crystal & symmetry & theory & remark & CBM effective mass [m_0] \\
\hline
NaLi3O2 & P-4m2 & r²SCAN & - & 0.59 \\
Na$_2$BF$_5$ & I4$_1$/amd & r2SCAN+D3(BJ) & - & 0.64 \\
BeHg$_3$Te$_3$S & R3m & r²SCAN & - & 0.07 \\
ordered Cd$_{0.8}$Hg$_{0.2}$S & I$\bar{4}$m2 & LDA & - & 0.09 \\
K2MgBr2I2 & I4/mmm & r²SCAN & - & 0.42 \\
MgHg3S4 & C2/m & PBEsol & doubtful: two programs disagree under PBEsol & 0.44 \\
K3TeO4Cl & P-43m & r²SCAN & - & 0.72 \\
LiGaSnS4 & I-4 & PBEsol & - & 0.35 \\
NbOCl$_2$Br & C2/m & r2SCAN-L & - & 1.24 \\
K2O & P42/mnm & N12 & - & 0.40 \\
Pb$_2$GeSeTe$_2$ & Imm2 & LDA & - & 0.12 \\
CSbO$_3$ & R$\bar{3}$m & r2SCAN+D3(BJ) & - & 0.39 \\
Cd$_6$S$_2$Te$_3$Se & P1 & HISS & - & 0.13 \\
Na$_2$LaInTe$_4$ & P2/m & r²SCAN & - & 0.44 \\
Na$_2$Ga$_2$TeSe$_3$ & C2 & r2SCAN+D3(BJ) & - & 0.24 \\
Li$_2$Tl$_2$SSe$_3$ & C2 & r²SCAN & - & 0.23 \\
ordered AlP$_{0.75}$As$_{0.25}$ & P$\bar{4}$m2 & LDA & - & 0.31 \\
YSc$_2$GaN$_4$ & Pmmm & PBEsol & doubtful & 0.22 \\
CdAsO2Cl & P21/m & PBEsol & - & 0.77 \\
Y2CuAgSe4 & Cm & PBEsol & - & 0.70 \\
AgZnVS$_4$ & I$\bar{4}$ & r²SCAN & - & 0.52 \\
InGaAl2Sb4 & Pmm2 & rev-vdW-DF2 & doubtful & 0.12 \\
RbCsMgBr$_4$ & I4mm & r²SCAN & - & 0.37 \\
Tl2Pb2S3 & C2/m & BEEF-vdW & - & 0.25 \\
La$_4$Sc$_2$O$_9$ & P3m1 & HSE06 & - & 1.33 \\
KNaTa$_2$O$_6$ & Fm$\bar{3}$m & r²SCAN & - & 0.42 \\
LiAuH$_2$ & R$\bar{3}$m & r²SCAN & - & 0.11 \\
AcLaLi4Cs2As4 & C2/m & LDA & - & 0.24 \\
KTlGeCl$_5$Br & Imm2 & r²SCAN & - & 0.46 \\
Cu$_2$GaAlSeS$_3$ & P1 & HISS & - & 0.23 \\
La$_2$Y$_2$O$_4$TeSe & Amm2 & r²SCAN & - & 5.08 \\
SbInO$_3$ & Pnma & r2SCAN+D4 & - & 0.71 \\